Calculated properties

At the DD-r2SCAN level, a boron–nitrogen divacancy (VB–VN) in c-boron nitride (in its lowest form at each charge) (remark: not checked against measurements) shows a transition level above valence band (-1/-2) of 3.26 eV, a pressure coefficient of the transition level's height above the valence band (-1/-2) of 5 meV/GPa and a pressure coefficient of the transition level's depth below the conduction band (-1/-2) of -1 meV/GPa.
According to PBE0-D3(BJ)//ωB97X-D3(BJ), the gas-phase dissociative electron attachment e⁻ + SnMe3(SiCl3) → SnMe2(SiCl3)⁻ + CH3 (remark: not checked against measurements) has a thermochemical threshold energy at 0 K of 0.30 eV.
At the LAK on r2SCAN geometries level, an O atom (bonded to 1 In, 1 Ga and 1 Zn; 3.78 Å from the defect) at an O vacancy (charge +2; the missing O was bonded to 1 In and 3 Zn; nearest metals Zn at 2.2 Å, In at 2.3 Å, Zn at 2.5 Å, Zn at 2.5 Å and Zn at 3.4 Å) in amorphous multicomponent oxide with In, Ga and Zn cations in a mole ratio of 3:1:2 (remark: such values missed their lab check; a learned potential made the glass) shows a quadrupole coupling C_Q of ¹⁷O of 4.44 MHz.
At the CCSD(T)//ωB97X-D3(BJ) level, the polar dissociation of an isolated GaH2(NH2) molecule to GaH2⁺ and NH2⁻ by electron impact (remark: not checked against measurements) shows a thermochemical threshold energy at 0 K of 10.32 eV.
At the PBE0-D3(BJ) level, gaseous RuF (remark: spin-orbit coupling is treated only roughly) shows a Ru-F distance (centre to ligand) of 1.903 Å, an intrinsic atomic orbital charge on the central Ru of 0.62 e and a Bader charge on the central Ru of 0.67 e.
According to ωB97X-D3(BJ), gaseous RuO(OH) (name: hydroxooxoruthenium) (remark: a ground state's spin is unsure) has a Hirshfeld charge on the Ru atom of 0.46 e, a Hirshfeld charge on the lone O on the central Ru of -0.28 e, a Hirshfeld charge on the hydroxo ligand of -0.17 e, a Hirshfeld spin population on the Ru atom of 0.86, a Hirshfeld spin population on the lone O on the central Ru of 0.13 and a Hirshfeld spin population on the hydroxo ligand of 0.01.
At the r2SCAN on HSE06 geometries level, a Cu–N defect pair (CuZn–NO) in ZnO (zinc oxide) (charge 0, spin 1, about C1 symmetry, nucleus: O with 3 Zn at 1.97 to 1.98 Å and 1 Cu at 1.98 Å, 1.98 Å from the atom with the most spin) shows a quadrupole coupling eQVzz/h of ¹⁷O of -1.14 MHz and a net spin on the atom (in its Voronoi cell) of 0.110 electrons.
According to DLPNO-CCSD(T)/CBS//B3LYP-D4 plus ωB97M-V/SMD solvation, the rupture of the Si–N linkage of Si(OH)3–NH2 (a molecular model of silicon nitride) by HF and H3O⁺ acting together in water (3 further explicit waters, etchant at 1 mol/L, its parts already together, associative path) (remark: this method missed its lab check) has a Gibbs energy of the reactant complex relative to the separated reactants (25 °C) of -23.9 kJ/mol, a Gibbs energy of the first transition state relative to the separated reactants (Si-F forms and H transfer, 25 °C) of -8.8 kJ/mol, a Gibbs energy of the intermediate relative to the separated reactants (adduct, 25 °C) of -60.9 kJ/mol, a Gibbs energy of the second transition state relative to the separated reactants (Si-N breaks and H transfer, 25 °C) of -36.9 kJ/mol and a Gibbs energy of the product complex relative to the separated reactants (25 °C) of -114.0 kJ/mol.
According to DFT (PBEsol), Si at the Cu(111)/β-Si3N4(0001) coincidence interface (one solute atom per 0.50 nm², matched at 9:1 surface cells, rotated by 0°, Si3N4 strained by -0.3% and -0.3%) (remark: the same calculation in r2SCAN missed its lab check; an idealized interface, with no sites tried inside the Si3N4; the conductor would break within itself first; the fracture surfaces are metastable; includes a transfer of charge that parted faces wouldn't have) has a Rice-Wang change in the work of separation per solute atom (negative if embrittling) (solute on the Si3N4 fracture surface) of 0.45 eV.
At the HSE06-D3(BJ)//r2SCAN+rVV10 level, the reaction NH2* + H2S → SH* + NH3 (surface group's replacement) on (10-10) surface of AlN with one NH2 group on each outermost aluminum atom and one hydrogen atom on each outermost nitrogen atom (0.93 nm² cell) shows a calculated gap of the thin slab with its surface states (before the step) of 4.91 eV, a highest occupied level of the slab (before the step, relative to vacuum) of -5.93 eV, a lowest unoccupied level of the slab (before the step, relative to vacuum) of -1.01 eV, a calculated gap of the thin slab with its surface states (after the step, with any gaseous product gone) of 4.84 eV, a highest occupied level of the slab (after the step, with any gaseous product gone, relative to vacuum) of -6.30 eV and a lowest unoccupied level of the slab (after the step, with any gaseous product gone, relative to vacuum) of -1.46 eV.
At the HSE06-D3(BJ)//r2SCAN+rVV10 level, the reaction O-H* + HfCpCl3 → O-Hf(C5H5)Cl2* + HCl (HfCpCl3 = trichloro(cyclopentadienyl)hafnium) at a full inhibitor layer of bis(dimethylamino)dimethylsilane (bound by SiMe2(NMe2)2 + H* → SiC4H12N* + C2H7N; 2.1 per nm²), less one molecule per cell, on amorphous SiO2 film surface with an areal OH density of 4.1/nm² (1.45 nm² cell) (remark: not checked against measurements; one patch of a glass that a learned potential made; the reference layer relaxed to a lower form; the slab has a lower form) shows a transition-state energy (relative to the separated reactants) of -0.16 eV, an activation barrier (from the adsorbed state) of 0.69 eV, a shift of the transition-state energy by the inhibitor (inhibited less uninhibited surface, each at its best site) of 0.34 eV, a reaction energy (from the separated reactants to the adsorbed products) of -0.59 eV and a reaction energy (from the separated reactants to the separated products) of -0.26 eV.
According to r2SCAN on r2SCAN+rVV10 geometries, an O atom (bonded to C, and to 2 Mo of the surface; O-C 1.30 Å, O-surface Mo 2.17 to 2.21 Å) of intact adsorbed W(CO)6 on Mo(110), with half a layer of O in threefold hollows (2×1) (coverage 0.89 per nm²) (remark: at best metastable, as a reacted form is lower) has a Bader charge of O (ground state) of -1.17 e, a Bader charge of O (with the core hole, counting its charge) of -0.78 e and an adsorbate's gain of Bader electrons with the core hole (which overstates the charge transfer) of 0.86.